Simulation summary

- transition state for the gas-phase protolysis reaction SiH₂ClNH₂ + NH₃ → SiH₂(NH₂)₂ + HCl, singlet pathway: ωB97X-D3(BJ) length of the forming H–Cl bond 1.88 Å, Mayer bond order of the developing hydrogen–chlorine bond 0.31